Computed values

crystal	space group	case	functional	result
BaCu	#194	spin-orbit: if heavy	anisotropic Eliashberg theory in r²SCAN	superconducting transition temperature from anisotropic Eliashberg theory in r2SCAN, including any correction for spin-orbit coupling 0.0 K
CuNOF4	I4cm	-	r²SCAN+rVV10	mass per unit volume 3.12 g/cc; E_compound − E_competing phases 39 meV per atom; atomisation energy per atom 3.34 eV per atom
RbSnBi	C2221	-	r2SCAN	r2SCAN-calculated ε_inf 14.45
RuAsSe	#7	-	vdW-DF-cx	volume per atom 18 Å³/atom